| Compound | Space group | Method | Compression modulus [GPa] |
|---|---|---|---|
| Zr₃GeO₈ | #47 | GGA-PBEsol | 209 |